Simulation summary

At the optPBE-vdW level, SiTeI (C2/m, #12) shows a bulk modulus of 14 GPa. At the SevenNet-0 (machine-learned potential) level, CaCu$_2$Zn$_2$ (I4/mmm, #139) shows a bulk modulus of 61 GPa. At the PET-OMat-S (machine-learned potential) level, K2Sb2STeSe2 (P1) shows a bulk modulus of 13 GPa. According to r2SCAN, Sc$_2$ZrAlC (P4/mmm, #123) has a bulk modulus of 118 GPa. At the PET-OMat-S (machine-learned potential) level, Pd$_5$CuGa$_6$ (Cmmm, #65) shows a bulk modulus of 122 GPa. According to r2SCAN+D3(BJ), CaHfBr$_6$ (Pmma, #51) has a bulk modulus of 25 GPa. According to MACE-MPA-0 (machine-learned potential), MgZnSe$_2$ (Cm, #8) has a bulk modulus of 51 GPa. According to PBEsol, RhPtAg (P4/nmm, #129) has a bulk modulus of 212 GPa. According to PET-MAD-S 1.6+D3(BJ) (machine-learned potential), Ca$_4$CuAg$_3$Te$_4$F$_4$ (I$\bar{4}$2m, #121) has a bulk modulus of 61 GPa. At the PBEsol level, YMn3Al3GaO12 (R-3) (remark: not the ground state) shows a bulk modulus of 221 GPa. According to r2SCAN, YNi4Ga2Al (R-3m) has a bulk modulus of 129 GPa. According to MEAM (force field), Mn2Fe2Co (R-3m) has a bulk modulus of 166 GPa. At the EAM (force field) level, Ni$_3$Co (P6$_3$/mmc, #194) shows a bulk modulus of 166 GPa. According to PBEsol, NiAgCu4Al2 (R3m) has a bulk modulus of 152 GPa. At the SevenNet-l3i5 (machine-learned potential) level, TiPt$_2$Zn$_2$ (C2/m, #12) shows a bulk modulus of 160 GPa. According to MACE-MPA-0 (machine-learned potential), MgLa$_2$Y (C2/m, #12) has a bulk modulus of 33 GPa. According to PBEsol, Mn$_{16}$SiGe (C2/m, #12) has a bulk modulus of 281 GPa. At the SevenNet-l3i5 (machine-learned potential) level, Zn$_4$Se$_2$STe (I$\bar{4}$2m, #121) shows a bulk modulus of 58 GPa. According to PET-OMat-S+D3(BJ) (machine-learned potential), Hg$_3$S$_2$Se (P3m1, #156) has a bulk modulus of 52 GPa. At the PBEsol level, Hf$_2$ZrNbN$_4$ (I$\bar{4}$m2, #119) shows a bulk modulus of 290 GPa. According to PBEsol, Ir2Rh3Pt2 (C2/m) has a bulk modulus of 320 GPa. At the PET-OMat-S+D3(BJ) (machine-learned potential) level, WMo4S10 (Cm) shows a bulk modulus of 58 GPa. At the MACE-MPA-0 (machine-learned potential) level, Mg$_3$ScNi$_4$ (P4/mmm, #123) shows a bulk modulus of 87 GPa. According to MEAM (force field), TiV$_3$ (P4/nmm, #129) has a bulk modulus of 146 GPa. At the r2SCAN level, HfTaSi (Ima2) shows a bulk modulus of 184 GPa. According to PET-MAD-S 1.6 (machine-learned potential), PbGe$_3$Te$_{12}$ (I4/mmm, #139) has a bulk modulus of 47 GPa. According to PBEsol, NbCuAl (I4mm, #107) has a bulk modulus of 161 GPa. At the PBEsol level, Ga$_4$SeS$_3$Te$_2$ (Cm, #8) shows a bulk modulus of 27 GPa. According to PBEsol, Rb$_2$OsF$_6$ (Fm$\bar{3}$m, #225) has a bulk modulus of 16 GPa. According to PBEsol, BaRhPdBi$_2$ (P2$_1$/m, #11) has a bulk modulus of 80 GPa. According to PBEsol, LuSc$_5$IrO$_{12}$ (P1, #1) has a bulk modulus of 170 GPa. According to PET-MAD-S 1.6 (machine-learned potential), HfWN$_2$ (P$\bar{6}$, #174) has a bulk modulus of 283 GPa.